{"formula": "amorphous SiO2 surface carrying 4.1 × 10¹⁴ OH/cm²", "case": "band of the rock of CH3 bonded to N (mixed with the antisymmetric N-C stretch of CH3 bonded to N; the 4th highest in wavenumber of 4 such; one mode per cell) at the reacting site after the step O-H* + O-Hf(C5H5)(NMe2)2* → (O)2Hf(C5H5)(NMe2)* + HNMe2 (earlier: HfCp(NMe2)3 binds at O-H and loses NMe2 as HNMe2), 1.5 nm² cell", "xc": "r²SCAN+rVV10", "remark": "one small patch, and a learned potential made the glass; the product may have lower forms", "relative contribution of the named vibration to the band [%]": 45}
{"formula": "hydroxylated α-Al2O3(0001) (15.3 bridging OH/nm²)", "case": "band of the bend of OH bonded to two Al (mixed with the symmetric N-C stretch of CH3 bonded to N; rock of CH3 bonded to N; the higher in wavenumber of 2 such; one mode per cell) at the reacting site after the step O-H* + SiMe2(NMe2)2 → O-SiMe2(NMe2)* + HNMe2, 1.4 nm² cell", "xc": "r²SCAN+rVV10", "remark": "the product may have lower forms", "relative contribution of the named vibration to the band [%]": 48}
{"formula": "HfO2(-111) (monoclinic, hydroxylated, terminal OH 2.3/nm², bridging OH 2.3/nm²)", "case": "band of the bend of OH bonded to Hf and In (the lower in wavenumber of 2 such; one mode per cell) at the reacting site after the step O-H* + InMe3 → O-InMe2* + CH4, 1.3 nm² cell", "xc": "r²SCAN+rVV10", "remark": "noisy force constants; the product may have lower forms", "relative contribution of the named vibration to the band [%]": 75}
{"formula": "Ir(111) with no preadsorbed species", "case": "band of the skeletal bend at C bonded to Co, Ir and O (mixed with the Ir-C stretch of C bonded to Co, Ir and O; skeletal bend at Co bonded to six C and three Ir; the highest in wavenumber of 3 such; one mode per cell) at the reacting site after the step CoCp(CO)2 → Co(C5H5)(CO)* + CO*, 1.0 nm² cell", "xc": "r²SCAN+rVV10", "remark": "the product may have lower forms", "relative contribution of the named vibration to the band [%]": 32}
{"formula": "otherwise H-passivated (110) surface of Si", "case": "band of the rock of GeH3 bonded to Ge (mixed with the motion of the slab's own bonds; one mode per cell) at the reacting site after the step Ge2H6(g) → Ge2H5* + H* (at two bonded surface atoms (bare Si and bare Si)), 1.3 nm² cell", "xc": "r²SCAN+rVV10", "remark": "the product may have lower forms", "relative contribution of the named vibration to the band [%]": 64}
{"formula": "bare Ru(0001)", "case": "band of the rock of CH2 bonded to N and Ru (mixed with the twist of CH2 bonded to N and Ru; one mode per cell) at the reacting site after the step NMe2* → MeN=CH2* + H* (earlier: NMe2 is adsorbed alone), 1.0 nm² cell", "xc": "r²SCAN+rVV10", "remark": "the product may have lower forms", "relative contribution of the named vibration to the band [%]": 65}
{"formula": "clean AlAs(110) surface", "case": "band of the rock of CH3 bonded to C (the 2nd highest in wavenumber of 3 such; 2 modes per cell) at the reacting site after the step AsH2C(CH3)3(g) → AsHC(CH3)3* + H* (at two bonded surface atoms (bare Al and bare As)), 1.4 nm² cell", "xc": "r²SCAN+rVV10", "remark": "the product may have lower forms", "relative contribution of the named vibration to the band [%]": 77}
{"formula": "(10-10) surface of AlN with one NH2 group bonded to each outermost aluminum and one hydrogen atom to each outermost nitrogen", "case": "band of the Al-N stretch of NH2 bonded to Al and Mo (mixed with the wag of NH2 bonded to Al; 2 modes per cell) at the reacting site after the step N-H* + MoO2Cl2 → N-MoO2Cl* + HCl, 0.9 nm² cell", "xc": "r²SCAN+rVV10", "remark": "the product may have lower forms; less sure, as it couples to atoms that were held", "relative contribution of the named vibration to the band [%]": 40}
{"formula": "β-Si3N4(0001) with 6.0 NH2/nm² and 6.0 NH/nm²", "case": "band of the rock of NH2 bonded to Hf and Si (mixed with the Si-N stretch of NH2 bonded to Hf and Si; one mode per cell) at the reacting site before the step N-HfCl2(NH2)* + NH3 → N-HfCl(NH2)2* + HCl (earlier: HfCl4 binds at N-H and loses Cl as HCl, then NH3 replaces the grafted group's Cl with NH2, releasing HCl), 1.5 nm² cell", "xc": "r²SCAN+rVV10", "relative contribution of the named vibration to the band [%]": 32}